DFT-r2SCAN run on RuTa2W2 in I4/mmm, tetragonal finished: real dielectric function ε_1(633 nm) = 8.2, imaginary permittivity ε″ at 633 nm = 30